Simulation summary

monoclinic NaHg2ScO4 (C2/m) by DFT (r2SCAN) → ΔEf -1.73 eV atom⁻¹
orthorhombic V3GeC (Cmcm) by DFT (r2SCAN) → ΔEf -0.54 eV atom⁻¹
orthorhombic CsCuTiSe3 (Cmc2_1), gap: own, wavelength: 589, thickness: 500 by r²SCAN+rVV10 with independent particles and r²SCAN+rVV10's gap → independent-particle electronic dielectric constant 10.29
monoclinic Pb2SnF6 (P2/c) by DFT (r2SCAN) → ΔEf -2.52 eV atom⁻¹
rhombohedral SrCu2Ga (R-3m) by DFT-PBEsol → temperature coefficient of the phonon-limited resistivity at 300 K 0.35 % per K
NaScS2 (I41/amd) by DFT (r2SCAN) → cell volume per atom 19.6 A^3/atom
trigonal Ag2Te3Se (P-3m1) by r²SCAN+rVV10 → ΔEf -0.02 eV atom⁻¹
hexagonal K2BaAu3Sb3 (P6_3/mcm) by r²SCAN+rVV10 → signed spin polarisation of the current (majority +, minority −) 0.0 %, Fermi velocity (RMS average) 5.85 10⁵ m/s, ωp,min over all directions 0.57 eV, product of bulk resistivity and electron mean free path 25.4 10⁻¹⁶ Ω m², minimum ρλ over the transport axes 17.4 10⁻¹⁶ Ω m², resistivity × electron MFP, worst axis 304.7 10⁻¹⁶ Ω m²
rhombohedral InGeS3 (R-3) by hybrid DFT (HSE06) → calculated band gap 1.97 eV
SrBi2O3(TeO3) (Cmc21) by r²SCAN, of the electrons alone, at long wavelengths → optical refractive index 2.214, birefringence 0.021
K2HgO2 (I4/mmm) by DFT (r2SCAN) → electron band mass 1.04 m_e
AgMgAlO3 (R3m) by DFT (r2SCAN) → net spin moment 0.00 μB/atom
Pb2GaNbO6 (R32), no spin by DFT (r2SCAN) → density 8.86 g/cc, crystal binding energy relative to isolated atoms 5.24 eV atom⁻¹
rhombohedral Cr(SH)S (R3m) by r²SCAN+rVV10, averaged at 300 K → average effective mass of holes 4.07 m_e
trigonal AlSnAsO6 (P312) by hybrid DFT (HSE06) → cell volume per atom 9.8 A^3/atom
tetragonal TiTa2 (I4/mmm) by DFT-PBE → ΔEf 0.07 eV atom⁻¹
orthorhombic CsBeInF4 (Pnma) by hybrid DFT (HSE06) → calculated minimum direct band gap 5.14 eV
hexagonal BaAuSi (P-6m2) by DFT-PBEsol → net spin moment 0.00 μB/atom
orthorhombic K2AuSb (Cmcm) by r²SCAN+rVV10 (remark: without LO-TO splitting) → highest Γ-point phonon frequency 183 cm-1
orthorhombic PbAlO(BO3) (Pnma) by r²SCAN, from the elastic constants → polycrystalline longitudinal sound velocity 5.01 km s⁻¹, polycrystalline transverse sound velocity 2.91 km s⁻¹, Debye temperature θD calculated from elastic constants 414 K
orthorhombic YSeF (Pmmn) by r²SCAN+D4 → minimum optical phonon frequency at q = 0 71 cm-1, maximum phonon frequency ω_max at Γ (with NAC) 447 cm-1
orthorhombic LaY3I2O12Cl2 (P2_12_12) by DFT (r2SCAN) → cell volume per atom 14.8 A^3/atom
tetragonal RbLiSe (P4/nmm) by DFT (r2SCAN) → calculated minimum direct band gap 3.01 eV
orthorhombic Ca2Si by HSE06 with spin-orbit coupling → calculated band gap 0.71 eV; vs measured: band gap 0.9 eV (298 K, from conductivity slope or optical absorption edge, not stated which)